Calculated properties

At the DFT-LDA level, Cu2CdSnSe3Te [Cm] shows a formation energy from the elements of -0.28 eV/atom.
At the HSE level, TiZrSnC [P63mc] shows a formation energy from the elements of -0.86 eV/atom.